DFT results

Ti7InN2 (space group Fm-3m, No. 225) by PBEsol -> bulk modulus K 172 GPa
AuSnSb (space group F-43m, No. 216) by optB88-vdW -> bulk modulus K 62 GPa
CaYZn2Ga2 (space group P-3m1) by SevenNet-l3i5 (machine-learned potential) -> bulk modulus K 54 GPa
Ta3Ni (space group Pm-3n, No. 223) by EAM (force field) -> bulk modulus K 139 GPa
Hf4N2O5 (space group I4cm, No. 108) by HISS -> bulk modulus K 255 GPa
TaTi2 (space group Fd-3m, No. 227) by PBEsol -> bulk modulus K 137 GPa
Ag2CdSiTe4 (space group Ama2, No. 40) by PET-OMat-S (machine-learned potential) -> bulk modulus K 33 GPa
SnTe3 (space group P4/nmm, No. 129), initial structure: P4/nmm by r2SCAN+rVV10 -> bulk modulus K 49 GPa
Mg2Cd3ZnSe6 (space group P2/m, No. 10) by SevenNet-0 (machine-learned potential) -> bulk modulus K 31 GPa
LiCd2GaTe4 (space group I-42m, No. 121) by PBEsol -> bulk modulus K 34 GPa
Ba7FeBi2O2 (space group I4/mmm, No. 139) by MACE-MPA-0 (machine-learned potential) -> bulk modulus K 24 GPa
SiGe11 (space group C222) by SevenNet-0 (machine-learned potential) -> bulk modulus K 48 GPa